Calculated properties

thermal ALD of Ni2Si on Ni-terminated δ-Ni2Si(100) (axes b < a < c) from Ni(dmap)2, then Si3H8 (doses: 10 Pa for 2 s then 100 Pa for 10 s, with 5 s purges, dmap: 1-dimethylamino-2-propoxide) was studied in a mean-field microkinetic model on RPBE//rev-vdW-DF2 (worse than guessing on published processes) (remark: this model missed its lab check; growth from the precursor alone may be false; the model has no sink for the precursor's carbon, so any that stays limits growth; saturation is unsure, as dense layers rebuild the surface; no growth of Ni2Si, with solid C favoured; that may be false, as this functional puts deposition too far uphill), where its net Ni gain per ALD cycle at a substrate temperature of 100 °C equals 0.00 atoms/nm², its net Si gain per ALD cycle at a substrate temperature of 100 °C equals 0.0078 atoms/nm², its net Ni gain per ALD cycle at a substrate temperature of 200 °C equals 0.00 atoms/nm², its net Si gain per ALD cycle at a substrate temperature of 200 °C equals 0.0092 atoms/nm² and its net Si gain per ALD cycle at a substrate temperature of 400 °C equals 0.00 atoms/nm².
Within a mean-field microkinetic model on r2SCAN+rVV10//rev-vdW-DF2 (worse than guessing on published processes), thermal ALD of NiSi on Ni/Si-terminated NiSi(010) (axes b < a < c) from Ni(Me-amd)2, then SiCl4, then H2 (doses: 10 Pa for 2 s then 100 Pa for 10 s then 100 Pa for 10 s, with 5 s purges, Me-amd: N,N'-dimethylacetamidinate) (remark: this model missed its lab check; growth from the precursor alone may be false; the precursor already loosens a ligand as it lands; the model has no sink for the precursor's carbon, so any that stays limits growth; saturation is unsure, as dense layers rebuild the surface; unlimited, CVD-like growth from an endless supply of gas, off the film's composition, with solid C favoured) is found to have a net Ni gain per ALD cycle at a substrate temperature of 200 °C of 0.21 atoms/nm², a net Si gain per ALD cycle at a substrate temperature of 200 °C of 0.00 atoms/nm², a net Ni gain per ALD cycle at a substrate temperature of 300 °C of 32 atoms/nm², a net Si gain per ALD cycle at a substrate temperature of 300 °C of 0.00 atoms/nm², a net Ni gain per ALD cycle at a substrate temperature of 400 °C of 1000 atoms/nm² and a net Si gain per ALD cycle at a substrate temperature of 400 °C of 0.094 atoms/nm².
Within a mean-field microkinetic model on RPBE//rev-vdW-DF2 (worse than guessing on published processes), thermal ALD of Ni on Ni(111) from Ni(tmeda)Cl2, then NH3, then H2 (doses: 10 Pa for 2 s then 100 Pa for 10 s then 100 Pa for 10 s, with 5 s purges, tmeda: tetramethylethylenediamine) (remark: this model missed its lab check; the model has no sink for the precursor's carbon, so any that stays limits growth; the precursor may be bound too weakly, as this method favours another spin; no growth of Ni, with solid C favoured; that may be false, as this functional puts deposition too far uphill) is found to have a net Ni gain per ALD cycle at a substrate temperature of 200 °C of 0.00 atoms/nm².